Relaxed structures from a DFT study of an N vacancy near the interface of SiO2 on the polar faces of Al0.25Ga0.75N

They can include metastable forms and reference structures, such as a clean host or a free molecule. Learned potentials proposed many of the starting structures, and made any amorphous part.

A periodic cell (Al20Ga59H6N74O73Si33, charge -2, net moment 1 μB), relaxed in HSE06:
265
Lattice="11.4786 0 0 -0.4415 11.4701 0 0.8757 -0.6175 24.9292" pbc="T T T"
N 2.254 8.842 0.416
N 8.446 7.189 0.496
N 4.572 11.059 0.562
N 9.346 4.163 0.658
N 6.193 4.896 0.723
N 3.249 5.723 0.692
N 0.109 6.454 0.678
N 5.38 7.933 0.667
N 1.817 0.416 0.835
N 7.164 1.907 0.845
N 0.979 3.406 0.808
N 10.695 9.567 0.81
N 7.728 10.324 0.82
N 10.309 1.142 0.897
N 4.076 2.703 0.921
Ga 10.245 7.719 1.23
Ga 4.044 9.299 1.208
Ga 6.735 0.09 1.344
Ga 3.689 0.853 1.285
Ga 11.099 4.705 1.321
Ga 7.976 5.41 1.25
Ga 1.871 7.034 1.25
Ga 7.166 8.519 1.308
Al 0.993 10.062 1.25
Al 0.53 1.67 1.419
Ga 8.948 2.399 1.391
Ga 2.731 3.979 1.406
Al 4.969 6.175 1.364
Al 9.43 10.861 1.417
Ga 5.849 3.172 1.487
N 1.035 9.967 3.144
N 3.658 0.858 3.232
N 7.968 5.45 3.223
N 1.913 7.012 3.222
N 10.21 7.722 3.192
N 7.096 8.489 3.239
N 4.045 9.229 3.187
N 6.703 0.095 3.275
N 0.548 1.671 3.264
N 8.901 2.415 3.32
N 2.744 4.006 3.325
N 11.101 4.701 3.254
N 4.947 6.22 3.254
N 9.376 10.801 3.279
N 5.842 3.208 3.386
Ga 1.869 0.332 3.804
Ga 10.718 9.508 3.841
Ga 10.258 1.135 3.899
Ga 4.049 2.647 3.937
Ga 0.969 3.448 3.921
Ga 9.328 4.213 3.913
Al 6.251 4.972 3.918
Al 3.202 5.75 3.896
Ga 0.106 6.485 3.86
Ga 8.446 7.223 3.881
Al 5.357 7.993 3.857
Al 2.322 8.761 3.855
Ga 7.584 10.285 3.904
Ga 4.492 11.036 3.923
Ga 7.137 1.877 3.961
N 1.779 0.327 5.687
N 10.221 1.126 5.817
N 4.03 2.653 5.846
N 0.928 3.461 5.839
N 9.373 4.217 5.85
N 6.253 4.964 5.805
N 3.168 5.763 5.787
N 0.124 6.452 5.82
N 8.446 7.237 5.821
N 5.348 8.022 5.753
N 2.337 8.738 5.764
N 10.686 9.504 5.776
N 7.534 10.313 5.844
N 7.107 1.839 5.884
N 4.503 11.018 5.851
Ga 0.536 1.626 6.41
Ga 8.893 2.399 6.445
Al 11.118 4.697 6.44
Al 1.87 6.991 6.404
Ga 10.23 7.732 6.423
Al 4.076 9.271 6.436
Ga 0.989 10.044 6.395
Ga 9.342 10.793 6.402
Al 6.649 0.086 6.474
Ga 5.792 3.17 6.486
Ga 2.722 3.957 6.45
Ga 8.003 5.455 6.508
Ga 4.943 6.247 6.499
Ga 7.102 8.508 6.48
Ga 3.493 0.848 6.62
N 0.568 1.596 8.333
N 11.116 4.674 8.319
N 1.871 6.985 8.301
N 4.155 9.153 8.327
N 9.34 10.779 8.327
N 6.655 0.087 8.359
N 8.891 2.384 8.356
N 5.768 3.2 8.438
N 2.741 3.997 8.383
N 10.208 7.748 8.356
N 7.089 8.468 8.437
N 1.006 10.101 8.35
N 7.968 5.426 8.455
N 5.014 6.22 8.486
Al 2.087 0.461 8.792
Ga 10.256 1.107 8.915
Ga 0.075 6.47 8.915
Ga 2.351 8.789 8.868
Ga 10.684 9.541 8.941
Ga 7.115 1.872 9.02
Al 3.992 2.714 8.982
Ga 0.987 3.383 8.994
Ga 9.354 4.154 9.01
Ga 3.216 5.729 9.049
Ga 7.556 10.289 8.979
Al 6.258 4.924 9.143
Ga 8.454 7.224 9.086
Al 5.385 7.979 9.14
Ga 4.399 11.025 9.057
N 1.866 0.396 10.777
N 10.252 1.119 10.821
N 4.061 2.757 10.848
N 0.121 6.502 10.836
N 2.305 8.734 10.829
Ga 3.744 0.852 10.92
N 0.958 3.322 10.942
N 9.396 4.104 10.928
N 10.697 9.553 10.925
N 7.626 10.295 10.897
N 7.225 1.893 10.951
N 3.157 5.751 11.048
N 8.493 7.228 11.028
N 6.296 4.927 11.107
N 5.336 8.016 11.105
Al 1.831 6.996 11.207
Ga 1.016 10.087 11.151
N 4.55 10.891 11.221
Al 0.521 1.541 11.447
Ga 9.367 10.836 11.433
Al 8.985 2.352 11.531
Ga 11.172 4.678 11.487
Ga 6.726 0.114 11.586
Ga 5.812 3.076 11.61
Ga 2.707 3.875 11.686
Ga 8.138 5.404 11.684
Ga 10.281 7.745 11.68
Ga 7.175 8.544 11.656
Al 3.942 9.224 11.749
Ga 4.954 6.209 11.81
O 11.757 0.959 13.076
O 9.364 2.135 13.218
O 5.387 2.214 13.166
H 2.683 3.832 13.217
O 11.404 5.168 13.222
H 10.513 7.9 13.194
O 7.08 0.035 13.338
O 3.029 9.068 13.277
O 8.732 5.294 13.408
O 7.538 8.951 13.414
O 5.007 6.226 13.662
O 9.168 11.029 13.732
Si 10.368 1.077 13.89
Si 7.577 10.432 14.028
Si 10.135 5.247 14.191
Si 5.407 2.374 14.741
Si 3.229 9.168 14.876
O 6.496 3.563 15.022
O 4.354 10.306 15.03
Si 4.377 6.322 15.135
O 3.893 2.711 15.23
O 10.291 4.011 15.231
O 10.192 6.545 15.209
O 3.161 5.238 15.267
O 10.767 1.465 15.415
O 3.712 7.754 15.431
O 7.002 10.445 15.558
O 5.867 1.129 15.668
O 1.307 3.246 15.669
Si 2.837 3.758 15.83
O 1.917 9.495 15.809
Si 5.506 11.012 15.899
Si 11.221 2.937 15.961
O 7.98 5.492 16.118
Si 7.333 3.997 16.308
O 5.404 6.223 16.422
Si 9.123 6.635 16.395
O 8.727 8.214 16.609
O 10.967 9.656 16.708
O 8.382 2.882 16.819
Si 1.034 9.386 17.159
O 3.108 3.833 17.408
Si 9.533 9.368 17.421
O 5.119 10.632 17.423
O 6.274 4.085 17.544
O 10.859 2.986 17.56
O 8.644 10.697 17.723
Si 5.837 5.607 17.862
O 9.701 6.213 17.853
O 1.125 7.955 17.969
Si 9.336 2.89 18.132
O 1.512 10.548 18.213
O 7.136 6.216 18.672
Si 3.251 4.633 18.773
O 4.558 5.596 18.84
O 9.95 8.884 18.915
Si 5.514 -0.395 18.964
O 9.152 1.537 18.98
O 1.966 5.586 18.98
Si 8.672 5.732 19.01
Si 8.59 0.034 19.061
O 4.57 0.919 19.137
O 8.887 4.123 19.103
O 7.016 0.06 19.309
Si 1.502 7.094 19.307
Si 1.759 -0.362 19.726
O 3.429 3.442 19.833
O 4.577 9.779 19.832
O 2.152 1.192 19.919
O 2.744 7.856 19.999
Si 3.63 1.867 20.071
Si 10.06 9.817 20.236
O 11.272 10.869 20.17
O 9.11 6.434 20.389
O 11.75 6.878 20.367
O 8.747 10.73 20.358
Si 3.371 9.154 20.724
O 2.235 10.3 20.778
Si 10.358 7.117 21.148
O 10.22 8.71 21.378
O 4.338 1.902 21.512
O 5.765 -0.252 22.103
O 3.662 8.702 22.263
Si 5.224 1.158 22.608
O 10.195 6.491 22.67
O 6.158 8.63 23.139
O 5.328 4.2 23.208
O 1.567 7.308 23.202
O 10.164 1.927 23.346
O 8.752 4.107 23.345
O 11.468 4.255 23.272
O 2.733 4.722 23.313
O 6.411 1.947 23.376
O 7.406 6.268 23.385
O 1.504 0.874 23.47
O 4.676 6.612 23.513
O 8.727 8.343 23.53
Si 2.681 8.392 23.539
Ga 5.985 10.359 23.534
O 8.165 -0.559 23.552
O 1.962 9.865 23.639
O 10.291 10.366 23.604
O 4.084 0.652 23.72
Ga 6.992 3.729 23.719
Ga 1.162 5.576 23.664
Si 8.956 6.766 23.692
Si 10.175 3.466 23.776
Si 4.182 5.087 23.826
Si 6.143 7.234 23.826
Ga 11.235 0.605 23.86
Si 2.669 -0.056 24.014
Si 8.825 9.865 23.988
H 1.883 2.784 24.715
H 11.507 9.045 24.722
H 7.998 1.256 24.752
H 5.05 2.135 24.841

A periodic cell (Al20Ga59H6N74O73Si33, charge -2, net moment 1 μB), relaxed in HSE06:
265
Lattice="11.4786 0 0 -0.4415 11.4701 0 0.8757 -0.6175 24.9292" pbc="T T T"
N 2.288 8.843 0.42
N 8.486 7.186 0.487
N 4.614 11.059 0.559
N 9.391 4.16 0.66
N 6.234 4.899 0.717
N 3.287 5.722 0.688
N 0.151 6.445 0.683
N 5.418 7.933 0.661
N 1.862 0.41 0.84
N 7.218 1.906 0.836
N 1.018 3.391 0.82
N 10.745 9.564 0.825
N 7.773 10.322 0.822
N 10.361 1.138 0.91
N 4.121 2.7 0.921
Ga 8.02 5.408 1.245
Ga 10.287 7.714 1.231
Ga 4.082 9.297 1.201
Ga 6.782 0.09 1.333
Ga 3.73 0.849 1.287
Ga 11.143 4.697 1.328
Ga 1.911 7.032 1.254
Ga 7.206 8.517 1.304
Al 1.04 10.064 1.276
Al 0.582 1.654 1.449
Ga 8.999 2.395 1.397
Ga 2.771 3.977 1.398
Al 5.009 6.174 1.359
Al 9.475 10.857 1.422
Ga 5.901 3.17 1.472
N 3.712 0.854 3.233
N 8.02 5.447 3.217
N 1.954 7.007 3.227
N 10.258 7.716 3.194
N 7.138 8.484 3.237
N 4.085 9.218 3.178
N 1.087 9.977 3.175
N 6.761 0.092 3.263
N 0.614 1.644 3.297
N 8.961 2.404 3.327
N 2.783 4.004 3.314
N 11.151 4.688 3.263
N 4.989 6.216 3.25
N 9.425 10.794 3.283
N 5.906 3.207 3.368
Ga 10.764 9.502 3.847
Ga 1.95 0.33 3.88
Ga 10.313 1.121 3.917
Ga 4.108 2.655 3.903
Ga 1.018 3.433 3.933
Ga 9.375 4.205 3.918
Al 6.302 4.972 3.905
Al 3.243 5.741 3.896
Ga 0.149 6.475 3.868
Ga 8.492 7.22 3.879
Al 5.398 7.989 3.855
Al 2.366 8.753 3.864
Ga 7.636 10.279 3.903
Ga 4.553 11.023 3.891
Ga 7.192 1.872 3.954
N 1.933 0.331 5.795
N 10.296 1.105 5.838
N 4.108 2.688 5.793
N 6.31 4.977 5.787
N 3.207 5.746 5.789
N 0.164 6.435 5.831
N 8.491 7.235 5.817
N 5.382 8.017 5.756
N 2.379 8.719 5.775
N 10.737 9.498 5.779
N 7.596 10.303 5.843
N 4.595 10.981 5.802
N 7.17 1.832 5.877
N 0.977 3.433 5.852
N 9.421 4.204 5.855
Ga 2.776 3.928 6.435
Al 11.166 4.672 6.447
Al 1.91 6.968 6.413
Ga 10.272 7.726 6.43
Al 4.11 9.273 6.424
Ga 1.034 10.028 6.418
Ga 9.398 10.777 6.427
Al 6.715 0.077 6.462
Ga 0.613 1.595 6.453
Ga 8.958 2.38 6.453
Ga 5.864 3.184 6.465
Ga 8.055 5.452 6.505
Ga 4.985 6.239 6.487
Ga 7.141 8.502 6.473
Ga 3.754 0.882 6.639
N 6.687 0.065 8.347
N 11.163 4.627 8.327
N 1.916 6.915 8.316
N 4.131 9.297 8.334
N 0.595 1.551 8.384
N 8.941 2.357 8.365
N 5.889 3.27 8.408
N 2.822 3.83 8.368
N 8.014 5.424 8.45
N 10.213 7.706 8.363
N 7.092 8.459 8.429
N 0.95 9.956 8.357
N 9.371 10.754 8.356
N 5.025 6.247 8.474
Al 4.191 2.567 8.896
Ga 0.086 6.431 8.908
Ga 2.351 8.75 8.887
Ga 2.029 0.282 8.971
Ga 10.278 1.076 8.973
Ga 7.146 1.871 8.989
Ga 1.03 3.333 9.022
Ga 9.383 4.133 9.015
Ga 3.261 5.617 9.021
Ga 10.673 9.481 9.003
Ga 7.581 10.271 8.974
Al 4.453 11.134 8.965
Al 6.3 4.96 9.132
Ga 8.461 7.21 9.083
Al 5.367 8.029 9.12
N 4.043 2.685 10.771
N 11.587 6.459 10.829
N 2.282 8.675 10.837
Ga 3.584 0.826 10.937
N 10.226 1.1 10.887
N 7.2 1.873 10.925
N 9.388 4.079 10.936
N 7.611 10.271 10.891
N 4.497 10.917 10.929
N 0.956 3.28 10.966
N 3.165 5.688 11.005
N 8.471 7.202 11.024
N 10.668 9.504 10.987
N 6.279 4.912 11.093
Al 1.834 6.923 11.136
N 5.307 8.03 11.095
N 1.766 0.286 11.189
Ga 0.988 9.97 11.404
Ga 6.677 0.09 11.491
Al 8.932 2.339 11.545
Ga 11.169 4.645 11.499
Ga 9.341 10.81 11.486
Al 0.461 1.538 11.595
Ga 5.776 3.042 11.571
Ga 7.162 8.522 11.649
Ga 2.725 3.825 11.651
Ga 8.119 5.38 11.68
Ga 10.257 7.691 11.695
Al 3.912 9.271 11.662
Ga 4.936 6.197 11.783
O 5.331 2.218 13.146
O 11.599 1.184 13.25
H 2.754 3.781 13.182
O 11.378 5.159 13.231
H 10.509 7.824 13.208
O 2.978 9.331 13.205
O 6.86 -0.141 13.26
O 9.127 2.155 13.267
O 8.704 5.313 13.403
O 7.546 8.903 13.414
O 4.941 6.187 13.632
O 9.04 11.079 13.705
Si 10.173 1.161 13.97
Si 7.481 10.398 13.99
Si 10.103 5.268 14.191
Si 5.349 2.39 14.721
Si 3.151 9.238 14.817
O 6.427 3.59 14.995
Si 4.263 6.326 15.081
O 4.336 10.274 15.088
O 3.832 2.7 15.23
O 10.24 4.037 15.235
O 10.147 6.568 15.208
O 3.519 7.741 15.224
O 3.079 5.211 15.258
O 10.537 1.498 15.52
O 6.973 10.473 15.536
O 5.832 1.143 15.635
O 1.229 3.197 15.695
Si 2.76 3.732 15.835
O 1.86 9.559 15.78
Si 5.482 11.033 15.905
Si 11.128 2.953 16
O 7.888 5.564 16.076
Si 7.253 4.062 16.276
O 5.268 6.331 16.396
Si 9.057 6.679 16.373
O 8.691 8.266 16.592
O 10.927 9.713 16.708
O 8.298 2.964 16.829
Si 0.996 9.431 17.144
O 3.034 3.826 17.412
Si 9.491 9.418 17.414
O 5.131 10.676 17.438
O 6.171 4.17 17.487
O 10.774 3.071 17.597
O 8.596 10.742 17.728
Si 5.74 5.688 17.819
O 9.609 6.24 17.835
O 1.094 7.987 17.934
Si 9.244 2.961 18.147
O 1.494 10.575 18.21
O 7.044 6.287 18.636
Si 3.192 4.647 18.765
O 4.475 5.642 18.813
O 9.911 8.926 18.905
Si 5.494 -0.37 18.98
O 9.076 1.595 18.978
O 1.902 5.6 18.966
Si 8.573 5.792 18.998
Si 8.554 0.079 19.072
O 4.546 0.941 19.14
O 8.77 4.182 19.121
Si 1.455 7.119 19.276
O 6.986 0.082 19.353
Si 1.748 -0.341 19.729
O 3.41 3.47 19.837
O 4.549 9.789 19.821
O 2.14 1.212 19.935
O 2.696 7.874 19.978
Si 3.616 1.893 20.081
Si 10.036 9.854 20.23
O 11.261 10.891 20.169
O 11.69 6.915 20.321
O 9.031 6.503 20.367
O 8.74 10.788 20.361
Si 3.345 9.158 20.712
O 2.22 10.314 20.779
Si 10.308 7.149 21.117
O 10.182 8.741 21.369
O 4.343 1.916 21.515
O 5.788 -0.242 22.098
O 3.664 8.689 22.239
Si 5.245 1.169 22.601
O 10.185 6.493 22.627
O 6.173 8.636 23.132
O 5.365 4.215 23.198
O 1.583 7.31 23.213
O 8.788 4.105 23.349
O 11.493 4.269 23.267
O 2.767 4.721 23.311
O 10.208 1.925 23.352
O 6.436 1.956 23.365
O 7.427 6.268 23.379
O 1.543 0.876 23.473
O 4.697 6.621 23.514
O 8.745 8.342 23.539
Si 2.705 8.39 23.538
Ga 6.018 10.367 23.524
O 8.202 -0.562 23.552
O 1.999 9.868 23.638
O 10.331 10.363 23.615
O 4.118 0.656 23.723
Ga 7.025 3.735 23.712
Ga 1.198 5.574 23.668
Si 8.978 6.763 23.684
Si 10.212 3.466 23.778
Si 4.215 5.091 23.822
Si 6.168 7.24 23.82
Ga 11.279 0.603 23.872
Si 2.706 -0.056 24.019
Si 8.863 9.864 23.992
H 8.063 1.257 24.742
H 1.912 2.75 24.727
H 11.568 9.044 24.736
H 5.094 2.127 24.841

A periodic cell (Al20Ga59H6N74O73Si33, charge -3), relaxed in HSE06:
265
Lattice="11.4786 0 0 -0.4415 11.4701 0 0.8757 -0.6175 24.9292" pbc="T T T"
N 2.267 8.881 0.418
N 8.465 7.225 0.489
N 9.363 4.189 0.646
N 4.594 11.09 0.558
N 6.212 4.932 0.695
N 3.266 5.755 0.665
N 0.126 6.476 0.668
N 5.398 7.969 0.658
N 1.84 0.442 0.835
N 7.194 1.928 0.829
N 0.989 3.419 0.803
N 10.722 9.601 0.82
N 7.749 10.357 0.815
N 10.34 1.167 0.904
N 4.098 2.733 0.909
Ga 7.996 5.441 1.238
Ga 1.887 7.066 1.24
Ga 10.267 7.749 1.228
Ga 4.062 9.334 1.212
Ga 3.709 0.881 1.289
Ga 11.116 4.728 1.315
Al 4.986 6.206 1.346
Ga 7.184 8.552 1.309
Al 1.016 10.1 1.282
Ga 6.753 0.117 1.351
Al 0.559 1.685 1.448
Ga 8.974 2.425 1.391
Ga 2.742 4.013 1.375
Al 9.449 10.889 1.426
Ga 5.882 3.203 1.454
N 3.686 0.902 3.231
N 11.121 4.723 3.244
N 7.996 5.485 3.202
N 4.965 6.255 3.23
N 1.927 7.052 3.203
N 10.234 7.754 3.182
N 7.114 8.522 3.233
N 4.061 9.27 3.187
N 1.06 10.024 3.175
N 6.715 0.122 3.279
N 0.589 1.676 3.295
N 8.932 2.435 3.317
N 5.892 3.248 3.343
N 2.746 4.054 3.283
N 9.39 10.829 3.283
Ga 1.93 0.374 3.89
Ga 10.285 1.156 3.918
Ga 4.084 2.721 3.868
Ga 0.989 3.473 3.924
Ga 9.347 4.239 3.91
Al 6.278 5.013 3.896
Al 3.216 5.789 3.877
Ga 0.123 6.511 3.857
Ga 8.469 7.256 3.878
Al 5.372 8.027 3.852
Al 2.338 8.794 3.862
Ga 10.736 9.539 3.851
Ga 7.6 10.315 3.919
Ga 4.503 11.078 3.949
Ga 7.162 1.904 3.955
N 4.085 2.801 5.737
N 5.356 8.059 5.739
N 1.915 0.38 5.806
N 10.267 1.139 5.831
N 0.946 3.472 5.838
N 9.389 4.235 5.838
N 6.289 5.021 5.771
N 3.178 5.811 5.758
N 0.136 6.469 5.804
N 8.469 7.272 5.807
N 2.345 8.762 5.755
N 10.71 9.539 5.773
N 7.131 1.86 5.872
N 7.54 10.345 5.851
N 4.491 11.066 5.882
Ga 8.923 2.412 6.446
Ga 5.841 3.231 6.446
Ga 2.738 4.013 6.419
Al 11.133 4.713 6.44
Al 1.877 7.018 6.407
Ga 10.252 7.76 6.434
Al 4.071 9.291 6.448
Ga 1.013 10.061 6.422
Ga 9.358 10.807 6.432
Al 6.646 0.112 6.499
Ga 0.583 1.633 6.455
Ga 8.03 5.489 6.504
Ga 4.954 6.277 6.486
Ga 7.112 8.531 6.48
Ga 3.64 1.063 6.658
N 8.91 2.374 8.35
N 2.749 3.967 8.348
N 11.12 4.649 8.309
N 1.864 6.953 8.28
N 10.208 7.726 8.349
N 4.123 9.136 8.316
N 0.964 10.023 8.339
N 9.33 10.774 8.341
N 6.586 0.092 8.375
N 0.622 1.538 8.373
N 5.83 3.24 8.389
N 7.98 5.431 8.439
N 7.081 8.468 8.42
N 5.007 6.215 8.458
Al 4.056 2.675 8.786
Ga 10.255 1.092 8.946
Ga 0.081 6.456 8.924
Ga 7.121 1.867 9
Ga 0.992 3.366 8.993
Ga 9.354 4.151 9.014
Ga 3.208 5.714 9.043
Ga 2.313 8.753 8.975
Ga 10.677 9.504 9.038
Ga 7.524 10.293 8.978
Al 1.864 0.212 9.083
Al 6.268 4.941 9.127
Ga 8.456 7.228 9.087
Al 5.371 7.972 9.129
Ga 4.283 10.953 9.106
N 4.043 2.577 10.658
N 10.21 1.114 10.849
N 11.598 6.476 10.835
N 2.363 8.637 10.84
N 1.776 0.394 10.91
N 7.197 1.867 10.925
N 0.932 3.322 10.92
N 9.377 4.084 10.928
N 10.608 9.504 10.931
N 7.569 10.286 10.886
N 3.152 5.665 11.031
N 8.458 7.185 11.015
Ga 3.609 0.749 11.084
N 6.26 4.883 11.083
N 5.362 7.972 11.075
Al 1.843 6.969 11.232
N 4.507 10.861 11.182
Ga 9.339 10.793 11.389
Al 0.477 1.558 11.495
Al 8.937 2.34 11.544
Ga 5.756 3.022 11.516
Ga 11.162 4.68 11.477
Ga 6.686 0.087 11.557
Ga 2.721 3.787 11.574
Ga 7.171 8.518 11.644
Ga 8.111 5.38 11.679
Ga 10.26 7.748 11.666
Al 3.928 9.136 11.7
Ga 4.932 6.182 11.8
Ga 0.895 10.032 12.175
O 5.307 2.231 13.115
H 2.829 3.624 13.099
O 11.657 1.181 13.158
O 11.393 5.116 13.227
H 10.408 7.755 13.194
O 6.989 -0.004 13.322
O 9.195 2.141 13.254
O 3.279 8.807 13.304
O 8.706 5.273 13.407
O 7.531 8.95 13.402
O 4.996 6.183 13.663
O 9.103 11.065 13.774
Si 10.251 1.13 13.926
Si 7.535 10.432 14.013
Si 10.115 5.234 14.176
Si 5.37 2.37 14.695
Si 3.272 9.073 14.88
O 6.477 3.534 15.008
Si 4.379 6.283 15.138
O 4.269 10.324 15.051
O 3.865 2.712 15.209
O 10.262 4.011 15.239
O 3.12 5.233 15.245
O 10.174 6.524 15.208
O 10.652 1.473 15.47
O 6.948 10.432 15.544
O 5.825 1.125 15.627
O 3.801 7.724 15.562
O 1.275 3.224 15.664
Si 2.802 3.751 15.806
O 1.911 9.373 15.769
Si 5.458 11.01 15.874
Si 11.185 2.932 15.965
O 7.967 5.449 16.129
Si 7.318 3.951 16.298
O 5.414 6.102 16.41
Si 9.104 6.598 16.389
O 8.7 8.177 16.607
O 10.961 9.605 16.698
O 8.377 2.846 16.816
Si 1.036 9.331 17.118
O 3.087 3.821 17.386
Si 9.522 9.33 17.399
O 5.102 10.639 17.412
O 10.853 3.004 17.574
O 6.284 4.015 17.563
O 8.643 10.668 17.705
Si 5.838 5.537 17.865
O 9.687 6.184 17.851
O 1.118 7.926 17.978
Si 9.33 2.871 18.129
O 1.525 10.513 18.156
O 7.125 6.168 18.683
Si 3.238 4.605 18.756
O 4.556 5.55 18.841
O 9.922 8.841 18.899
Si 5.515 -0.407 18.951
Si 8.592 0.009 19.039
O 9.16 1.51 18.969
O 1.96 5.561 18.983
Si 8.666 5.7 19.01
O 4.579 0.909 19.142
O 8.875 4.092 19.114
O 7.019 0.038 19.296
Si 1.508 7.071 19.308
Si 1.757 -0.397 19.666
O 3.403 3.414 19.816
O 4.579 9.768 19.826
O 2.147 1.155 19.88
O 2.76 7.821 20
Si 3.615 1.843 20.057
O 11.267 10.841 20.101
Si 10.055 9.792 20.202
O 8.745 10.707 20.34
O 9.116 6.409 20.387
O 11.76 6.86 20.376
Si 3.37 9.137 20.708
O 2.216 10.265 20.734
Si 10.361 7.107 21.137
O 10.228 8.703 21.36
O 4.307 1.893 21.509
O 5.783 -0.23 22.094
O 3.664 8.719 22.256
Si 5.228 1.176 22.594
O 10.202 6.505 22.669
O 6.178 8.665 23.127
O 5.344 4.239 23.176
O 1.57 7.341 23.211
O 10.191 1.945 23.342
O 8.766 4.114 23.322
O 11.484 4.276 23.26
O 2.751 4.764 23.286
O 6.413 1.979 23.351
O 7.426 6.304 23.38
O 8.188 -0.526 23.542
O 1.531 0.909 23.465
O 4.697 6.649 23.5
Si 2.685 8.427 23.54
O 8.748 8.38 23.522
Ga 6.007 10.392 23.531
O 1.972 9.901 23.624
O 10.316 10.395 23.601
O 4.108 0.666 23.723
Ga 7.004 3.759 23.695
Ga 1.174 5.602 23.657
Si 8.973 6.805 23.691
Si 10.191 3.487 23.765
Si 4.199 5.124 23.803
Si 6.162 7.271 23.818
Ga 11.267 0.631 23.869
Si 2.688 -0.028 24.017
Si 8.848 9.901 23.985
H 8.043 1.263 24.736
H 1.875 2.769 24.71
H 11.546 9.083 24.732
H 5.069 2.151 24.828
